Calculated properties

La$_{2}$Cu$_{2}$Cd (Cmmm), (100) surface plane, 6.5 Å thick film by PBE -> calculated bandgap 0.0 eV